{"compound": "Ni₄In₃Ga₂", "space_group": "C2/m, #12", "method": "r2SCAN meta-GGA", "bare intraband plasma frequency ħω_p [eV]": 4.51, "minimum unscreened plasma energy over polarizations [eV]": 3.71, "energy of the lowest-lying plasmon [eV]": 13.67, "−ε′/ε″ (633 nm)": 0.09, "solar-weighted absorptance of an optically thick sample [%]": 40, "visible transmittance T_vis at a film thickness of 10 nm [%]": 28}
{"compound": "NiTe₄O₁₂", "space_group": "P1, #1", "method": "r2SCAN+U", "energy above hull (E_hull) [meV atom⁻¹]": 108, "crystallographic density D_x [g/cm³]": 6.06, "formation energy E_f calculated with spin–orbit coupling (SOC) [eV per atom]": -1.006}